[PBEsol] rhombohedral MgCN2 [R-3m, rhombohedral], -1.5% biaxial strain in the (11-20) plane: calculated band gap = 3.69 eV
[rev-vdW-DF2] rhombohedral Bi2Se2Te [R3m, rhombohedral], +2% biaxial strain in the (0001) plane: energy relative to the unstrained cell = 5.051 meV/atom, mean in-plane stress, positive in tension = 1.372 GPa
[r2SCAN] monoclinic InSc3O6 [Cm, monoclinic]: mean distance from the Sc site to its first shell of neighbours = 2.107 Å
[PET-MAD-S 1.6 (machine-learned potential)] orthorhombic PbCdSn2Se4 [Imma, orthorhombic]: bulk modulus = 51 GPa
[rVV10] trigonal TiW3S4Se4 [P3m1, trigonal]: density of states within about 0.4 eV of the Fermi level = 0.160 states/eV per atom, shear modulus (Hill average) = 29.54 GPa, Young's modulus (Hill average) = 74.53 GPa, elastic constant C11 = 177.2 GPa, elastic constant C12 = 47.87 GPa, elastic constant C13 = 13.02 GPa
[PET-OMat-S (machine-learned potential)] AgNiS2 [P63/mmc], +0.75% biaxial strain in the (0001) plane: volume = 18.1 Å³ per atom
[r2SCAN] Cd5S2Se3 [I4/mmm], -3.6% uniaxial strain along [001]: mean transverse strain = 1.130 %
[LMBJ] Sr2Ca2MgCdP4 [Cm], -1% uniaxial strain along [100]: calculated smallest direct gap = 1.887 eV
[r2SCAN] tetragonal MnZnCu2Te4 [P-42m, tetragonal] (remark: not the ground state): magnetic moment = 0.00 μB per atom
[PBEsol] BaP3 [P21/c]: calculated band gap = 1.24 eV
[HSE06] YNaSn2S4 [P2/m], on the lattice of YAgSn2S4: calculated band gap = 1.26 eV
[PBEsol] orthorhombic Pt5Cd [Cmmm, orthorhombic]: formation energy = -0.14 eV per atom
[TM] triclinic C18H12Cl4 [P-1, triclinic] (remark: doubtful): hole mass (harmonic mean over directions) = 0.795 m_e
[MACE-MPA-0 (machine-learned potential)] cubic LuF3 [Pm-3m, cubic]: volume = 19.2 Å³ per atom
[r2SCAN+D3(BJ)] rhombohedral MgSbSe3 [R-3, rhombohedral]: volume = 26.4 Å³ per atom
[HSE06] monoclinic WSe3O12 [C2, monoclinic]: volume = 9.5 Å³ per atom
[N12] rhombohedral In3Al2P3As2 [R3m, rhombohedral], -3.6% biaxial strain in the (0001) plane, other dimensions held: hole mass (harmonic mean over directions) = 0.223 m_e
[HSE06] rhombohedral Mn3Pt2Fe3 [R-3m, rhombohedral], at 1.5 GPa (remark: not the ground state; doubtful: the run may have ended in a false, metastable or unconverged electronic or spin state): density of states within about 0.2 eV of the Fermi level = 0.211 states/eV per atom, spin polarisation near the Fermi level = 28.78 %, largest spin moment on one atom = 3.911 μB
[r2SCAN] tetragonal TiRh [P4/mmm, tetragonal], -1.5% uniaxial strain along [001]: mean transverse strain = 0.686 %
[HSE06] trigonal Hg3Zn3S4Se2 [P3m1, trigonal], +1.5% uniaxial strain along [11-20]: mean transverse strain = -0.485 %
[PBEsol] Li8SnGeO8 [Amm2], +4.5% shear strain between [010] and [001]: electron effective mass = 0.58 electron masses
[HSE06] InSbP2O8 [C2/m] (remark: doubtful: two programs disagree under PBEsol): calculated band gap = 3.47 eV
[PBEsol] Hf3N4 [Pnma] (remark: doubtful): formation energy = -1.74 eV per atom
[GLLB-SC] PbCd2SeTe2 [Cm]: electron effective mass = 0.35 electron masses